First-principles data

We ran ωB97M-V//r²SCAN+rVV10 on the reaction O-H* + Hf(NMe2)4 → O-Hf(NMe2)3* + HNMe2 (Hf(NMe2)4 = tetrakis(dimethylamido)hafnium) at a full inhibitor layer of methoxytrimethylsilane (bound by SiMe3(OMe) + H* → SiC3H9* + CH4O; 2.5 per nm²) on amorphous HfO2 with 6.7×10¹⁴ OH/cm² (1.19 nm² supercell) (remark: not checked against measurements; a surface atom is drawn up, over an unknown barrier; one patch of a glass that a learned potential made; the top may be a constrained point on the way into the layer) and found that its apparent barrier (transition state vs. separated reactants) is 0.65 eV, its surface reaction barrier starting from the adsorbed state is 1.70 eV and its ΔETS = ETS(with inhibitor) − ETS(without inhibitor), best site on each surface is 2.78 eV.
When layered hexagonal (held flat) GaN with Lu on 4.17% of the cation sites (stress-free, one quasi-random Ga46Lu2N48 cell) is calculated with r²SCAN+rVV10 (remark: not checked against measurements), the ΔE relative to wurtzite is 454.3 meV per formula unit.
We ran PBEsol on HSE06 geometries on the V_Ge-V_Si associate in zincblende SiGe (an ordered alloy, charge +1, spin 1/2, about Cs symmetry, nucleus: Si with 3 Ge at 2.39 to 2.40 Å, with the most spin) and found that its Voronoi atomic spin population ρ is 0.277 electrons.
We ran r²SCAN+rVV10 on the band of the Si-N stretch of NH2 bonded to Mo and Si (mixed with the motion of the slab's own bonds; one mode per cell) at the reacting site after the step Mo(CO)6 → Mo(CO)5* + CO on β-Si3N4(0001) with surface densities of 6.0 nm⁻² for NH2 and 6.0 nm⁻² for NH (cell area 1.5 nm²) (remark: not checked against measurements; the product may have lower forms) and found that its IR band intensity per simulation cell (electric field along the surface normal) is 74 km/mol.
When a neutral Ga atom on Ge's site in H-covered Ge(001)-2×1 (1.28 nm² cell) is calculated with RPBE//r²SCAN+rVV10 (remark: r2SCAN+rVV10 missed its lab check), the segregation energy from the ninth to the sixth atomic layer, negative if favourable is 0.01 eV and the segregation energy from the ninth atomic layer to the top atomic layer, with that site's H gone to the gas as ½ H2 (negative if favourable) is 0.30 eV.
We ran harmonic transition-state theory on r²SCAN+rVV10//rev-vdW-DF2 on CN(ads) → C(ads) + N(ads) on Rh(111) (remark: the same calculation in rev-vdW-DF2 missed its lab check on barriers; the slab's lower magnetic state isn't used) and found that its log₁₀ of the forward rate constant kf (s⁻¹) at 200 °C is -2.8, its log₁₀ of the forward rate constant kf (s⁻¹) at 300 °C is -0.2, its log₁₀ of the forward rate constant kf (s⁻¹) at 400 °C is 1.7 and its common logarithm of the rate constant of the back reaction in s⁻¹ per site, at 300 °C and unit coverages is -4.3.
When CC(C)O adsorbed on Mo(110) is calculated with optB88-vdW//rev-vdW-DF2 (remark: the same calculation in rev-vdW-DF2 missed its lab check; some starts fell apart, so it may be short-lived), the formation energy taking CH4(g), H2O(g) and H2(g) as reference states is 3.54 eV.
We ran transition-state theory on ωB97M(2)//PBE0-D3(BJ) on the gas-phase reaction Al(acac)3 + HF → AlF(acac)2 + Hacac (acac: acetylacetonato) (remark: not checked against measurements; the barrier from the reactants' complex may be much higher) and found that its log10 k_eff (s⁻¹) per molecule at 100 Pa co-reactant pressure and 200 °C is -9.4, its log10 k_eff (s⁻¹) per molecule at 100 Pa co-reactant pressure and 300 °C is -7.2 and its log10 k_eff (s⁻¹) per molecule at 100 Pa co-reactant pressure and 400 °C is -5.7.
When the reaction 8 Al(CH3CH(CH2)CH3)3(g) + 1/2 [Ta(CH3O)5]2(g) → Al3Ta(s) + 5 Al(CH3CH(CH2)CH3)2(CH3O)(g) + 14 CH3C(CH2)CH3(g) + 7 H2(g) is calculated with optB88-vdW//rev-vdW-DF2 (remark: this method missed its lab check, putting depositions too far uphill), the ΔE_elec of reaction is 9.45 eV, the reaction free energy ΔG(T = 200 °C, pi = 1 bar for each gas) is -5.18 eV, the reaction free energy ΔG(T = 300 °C, pi = 1 bar for each gas) is -7.81 eV and the reaction free energy ΔG(T = 400 °C, pi = 1 bar for each gas) is -10.44 eV.
We ran r2SCAN meta-GGA on P migration by the interstitial mechanism in α-quartz SiO2 in P3221 (path: the lowest for long-range travel along one line, charge -1) (remark: not checked against measurements) and found that its barrier height for migration is 1.35 eV.
When the isolated neutral C–W diatomic system (lowest state found, impact parameter b = 0, vs. Ecm) is calculated with scalar-relativistic ωB97M-V (remark: not checked against measurements; lacks spin-orbit coupling, which matters here), the turning-point distance for a collision energy of 1 eV is 1.325 Å, the turning-point distance for a collision energy of 3 eV is 1.285 Å, the turning-point distance for a collision energy of 10 eV is 1.189 Å, the turning-point distance for a collision energy of 30 eV is 1.041 Å and the turning-point distance for a collision energy of 100 eV is 0.837 Å.
We ran rev-vdW-DF2 on an ordered monolayer of the phosphonic acid C10H6F17O3P (R-PO(OH)2 → RPO3* + H2, R = 1H,1H,2H,2H-perfluorodecyl) on clean Cu(111) (remark: this kind of calculation missed its lab check) and found that its most favourable monolayer density in terms of energy per molecule (of 2.6, 3.04 and 3.64) is 3.64 molecules/nm².
When a Ga atom (neighbours O at 1.84, 1.88, 1.88 and 1.90 Å; nearest metal Ga at 3.07 Å; 4.72 Å from the defect) at an O vacancy (charge +1; the missing O was bonded to 3 Ga; nearest metals Ga at 1.8 Å, Ga at 2.5 Å, Ga at 2.7 Å, In at 3.0 Å and Ga at 3.3 Å) in non-crystalline In-Ga oxide of metal composition In:Ga = 1:1 is calculated with HSE06 on r²SCAN geometries (remark: a learned potential made the glass; it may ionize in a larger cell; this form is never the stable one in HSE06), the s-channel spin population in the atom's projector augmented-wave sphere is 0.008 electrons, the spin-up minus spin-down p occupancy of the atom's PAW sphere is 0.005 electrons and the d-orbital spin population in the atom's PAW sphere is 0.001 electrons.
When the isolated neutral Ti–Kr diatomic system (lowest-energy electronic solution found) is calculated with scalar-relativistic r²SCAN, the highest occupied molecular orbital energy at a separation of 0.6 Å is -3.58 eV, the highest occupied molecular orbital energy at a separation of 0.7 Å is -3.48 eV, the highest occupied molecular orbital energy at a separation of 0.8 Å is -3.47 eV, the highest occupied molecular orbital energy at a separation of 0.9 Å is -3.90 eV, the highest occupied molecular orbital energy at a separation of 1 Å is -3.71 eV and the highest occupied molecular orbital energy at a separation of 1.1 Å is -4.03 eV.
When the reaction Si-N + HF → Si-F + H-N of one molecule with one Si-N bond in Si36N22C28H54 model of a-SiCN:H at 39 at% H (one representative scissile bond of 1.73 Å making angles of 100° and 131° at N, first shells: 1 H and 3 N around the attacked Si, 3 Si around the leaving N) is calculated with transition-state theory on r²SCAN+rVV10 (remark: not checked against measurements; the glass is a bond-switching model; the attacked bond doesn't fully break; a higher saddle may lie on the way; no tunnelling or back reaction), the decadic logarithm of the kinetic prefactor in s⁻¹ with the zero-point vibrational term at 25 °C is 12.5, the log10(k/s⁻¹) at 400 °C, with the molecule already next to the bond is 1.7, the decadic logarithm of the rate in s⁻¹, normalised per bond, with the dissolved molecules in equilibrium with 1 bar of gas at 400 °C is -1.2, the decadic logarithm of the kinetic prefactor in s⁻¹ with the zero-point vibrational term at 400 °C is 12.4, the log10(k/s⁻¹) at 900 °C, with the molecule already next to the bond is 6.2 and the decadic logarithm of the rate in s⁻¹, normalised per bond, with the dissolved molecules in equilibrium with 1 bar of gas at 900 °C is 1.7.
We ran RPBE//rev-vdW-DF2 on the reaction Ru(dmbd)* → Ru(CH3C(CH2)C(CH2)CH2)* + H* on Ru/Si-terminated CsCl-type RuSi(110) (dmbd: 2,3-dimethylbutadiene) (remark: the barrier may be too low, as DFT didn't follow the whole path) and found that its activation energy from the adsorbed reactant is 1.05 eV.
We ran scalar-relativistic ωB97M-V on the isolated neutral Cl–Cr diatomic system (zero of energy at infinitely separated atoms, lowest electronic state obtained) (remark: not checked against measurements) and found that its two-body interaction energy at 1.1 Å separation is 44.22 eV, its two-body interaction energy at 1.2 Å separation is 28.48 eV, its two-body interaction energy at 1.3 Å separation is 17.78 eV, its two-body interaction energy at 1.4 Å separation is 10.55 eV, its two-body interaction energy at 1.5 Å separation is 5.520 eV and its two-body interaction energy at 1.6 Å separation is 1.913 eV.
When a surface Ni atom (bonded to 6 Al and 3 Ni, and to C and Ni of the adsorbate; 0.1 Å above the adsorbate-free surface's top heavy atom; one of 2 alike) beside reacted Ni(CO)4 (split into C3NiO3 (on Al and Ni) and CO (on Ni)) on clean NiAl(110) surface (surface coverage 1.08 nm⁻²) is calculated with r²SCAN on r²SCAN+rVV10 geometries (remark: other products may be lower), the initial-state Bader charge of Ni (no core hole) is -1.20 e and the Bader charge of Ni with the core hole (hole charge included) is -0.57 e.
When the gas-phase reaction AsH2(NEt2) → AsH2 + NEt2 is calculated with PBE0-D3(BJ), the r(As-N), leaving ligand, reactant geometry is 1.851 Å, the total bond order to the leaving ligand (Wiberg-Mayer analysis) is 0.93, the relaxed force constant of the breaking bond is 286 N/m, the Σq_Bader over the atoms of the leaving ligand, reactant state is -0.46 e and the electronic dissociation energy to frozen fragments is 238 kJ/mol.
We ran r2SCAN meta-GGA on an unsupported nanowire of diameter 0.78 nm with its axis along [100], made of TaP (tantalum phosphide) in I4_1md (Ta5P5 per period, 10 atoms in total) (remark: not checked against measurements) and found that its energy per atom relative to the bulk crystal at 0 K is 1.093 eV/atom and its excess energy normalized by the nominal surface area at 0 K is 2.16 J/m2.
When Pt5CdAs in P4/mmm (r2SCAN structure) is calculated with HSE06 + Boltzmann transport with a constant mean free path (remark: the same calculation in r2SCAN missed its lab check), the ordinary low-field Hall coefficient RH for B ∥ a at 295 K (negative for electrons) is 5.21 ×10⁻¹⁰ m³/C, the ordinary weak-field Hall coefficient at 295 K with the field along the c axis (negative for electron-like carriers) is 3.80 ×10⁻¹⁰ m³/C and the direction-averaged ordinary low-field Hall coefficient RH at 295 K (negative for electrons) is 4.74 ×10⁻¹⁰ m³/C.
When the aqueous oxidation of the Ge-Ge bond of GeF3-GeH3 (a cluster model of germanium) by peracetic acid (3 further explicit waters, etchant at 1 mol/L, multistep oxidation) is calculated with PBE0-D3(BJ)/SMD//B3LYP-D4 (remark: this method missed its lab check), the Gibbs energy ΔG of the post-reactive complex relative to the reactants at infinite separation (25 °C) is -355.2 kJ/mol.
We ran r²SCAN ΔSCF on r²SCAN+rVV10 geometries on a C atom (in C6H5CoO; bonded to H, 2 C and Co; one of 5 alike) of reacted CoCp(CO)2 (split into C6H5CoO (on W) and CO (on W)) on clean W(110) (surface coverage 0.88 nm⁻²) (remark: not checked against measurements; other products may be lower) and found that its core-level C 1s binding-energy shift (relative to C bonded to H, 2 C and Co in gaseous CoCp(CO)2, after adding the adsorbate-free surface's work function) is -1.41 eV, its initial-state part of the C 1s shift (relative to C bonded to H, 2 C and Co in gaseous CoCp(CO)2, after adding the adsorbate-free surface's work function) is 0.77 eV and its final-state (screening) part of the C 1s shift (relative to C bonded to H, 2 C and Co in gaseous CoCp(CO)2, after adding the adsorbate-free surface's work function) is -2.18 eV.
We ran RPBE on a Si dangling bond (backed by three Si, a model of the Pb1 centre) near the interface of SiO2 on (001)-oriented Si (structure model 2) (1.1 Å into the Si from interface 2, total charge 0, reaction: Si-H → H in one of that atom's back bonds) (remark: one path at one site in one model; the bonds that change differ from those named; an end point may not be fully relaxed; more than one step, with one saddle converged; the same calculation in HSE06 missed its lab check) and found that its barrier for the forward reaction is 1.80 eV.
When the aqueous conversion of [Ru(C4H5NO4)(H2O)3]⁺ (octahedral, doublet, ligand bound by 1 amine N and 2 carboxyl O) to [Ru(C4H6NO4)(OH)(H2O)3]⁺ (octahedral, doublet, ligand bound by 1 amine N and 1 carboxyl O, protonated at carboxyl O) (balanced by liquid water; ligand, in any protonation state: L-aspartate) is calculated with PBE0-D3(BJ)/SMD//B3LYP-D4 with no outer waters (remark: not checked against measurements), the change in standard Gibbs free energy at 25 °C is 27.4 kJ/mol.
When the vapor-phase conversion of HfCl4 and AlI3 into HfCl3I and AlClI2 by exchange of ligands is calculated with collision-limit rate theory on ωB97M-V//ωB97X-D3(BJ) (remark: not checked against measurements; no saddle was found, and the real rate may be far lower), the upper bound on log10(k∞/cm³ molecule⁻¹ s⁻¹) at 100 °C is -10.0, the upper bound on log10(k∞/cm³ molecule⁻¹ s⁻¹) at 200 °C is -9.9, the upper bound on log10(k∞/cm³ molecule⁻¹ s⁻¹) at 300 °C is -9.8 and the upper bound on log10(k∞/cm³ molecule⁻¹ s⁻¹) at 400 °C is -9.8.
We ran r²SCAN+rVV10 on the reaction O-H* + HfCpCl3 → O-HfCl3* + CpH (HfCpCl3 = trichloro(cyclopentadienyl)hafnium) on amorphous TiO2 with 4.1 OH per nm² (1.46 nm² cell) (remark: one patch of a glass that a learned potential made) and found that its interatomic distance across the newly formed Hf–O bond in the relaxed product is 2.25 Å.
We ran HSE06 hybrid DFT on tetragonal (P42/nmc) HfO2 with Si on 12.5% of the cation sites, with the dopants filling adjacent cation planes in turn, normal to the polar phase's c axis (stress-free, Hf28Si4O64 cell) (remark: not checked against measurements; the tetragonal cell is distorted, and is tetragonal only on average) and found that its shortest pseudocubic lattice parameter is 5.006 Å, its second-longest pseudocubic lattice parameter is 5.007 Å and its longest pseudocubic axis is 5.230 Å.
When a self-trapped-hole peroxide center with net charge +2 in amorphous In-Ga mixed oxide ([In]:[Ga] = 3:1) (on atoms no more than a few Å from an O site at the VB top that originally had one Ga–O bond of 1.90 Å and In–O bonds of 2.13 and 2.18 Å) is calculated with DD-PBE0 (remark: a learned potential made the glass; not checked against measurements, and a related check on crystals missed; one site in one model; includes a lasting rearrangement of the glass), the transition level (2+/0) below Ec is 1.44 eV and the transition level (2+/0) above Ev is 1.59 eV.
When the reaction SiH3CH3(g) → SiH2CH3* + H* (dissociative adsorption) at the two atoms of one dimer (bare Si and bare Si) on otherwise bromine-terminated Si(001) 2x1 surface (2.36 nm² surface cell) is calculated with r²SCAN+rVV10, the R(Si-Si) in the transition-state geometry, new bond is 2.87 Å, the d(H–Si) at the TS (bond formed) is 1.56 Å, the transition-state interatomic distance of the Si–H bond broken in the reaction is 1.85 Å and the lower bound on the imaginary frequency of the transition state is 202 cm⁻¹.
We ran HISS on interstitial H in a non-crystalline In-Ga-Zn mixed oxide (In:Ga:Zn = 2:2:1 by moles of metal) (structure 1, 168 atoms per cell, EF = EC, μ = ½E(H2)) (remark: a learned potential made the glass; not checked against measurements; includes a lasting rearrangement of the glass) and found that its formation energy at the energetically preferred site for a hydroxyl beside a pair of trapped electrons, net charge -1 is 0.43 eV.
We ran r²SCAN+rVV10 on scandium-doped Hf0.5Zr0.5O2, monoclinic P21/c polymorph, 18.8% cation-site substitution, 4.69% of O sites vacant as compensation (σ = 0, single SQS configuration, Hf13Zr13Sc6O61) and found that its average Z*_Born(Sc) is 3.86 e, its average Z*_Born(Hf) is 5.09 e, its average Z*_Born(Zr) is 5.16 e and its average Z*_Born(O) is -2.56 e.